Computed values

| Crystal | Case | Functional | Remark | Most-stable-site segregation energy, bulk CoSi2 same-site reference, negative when bound [eV] |
|---|---|---|---|---|
| P substituting for Co at the Σ11 (113)[1-10] symmetric tilt grain boundary in fluorite CoSi2 | 1.07 solute atoms per nm² | RPBE | not checked against measurements | -0.38 |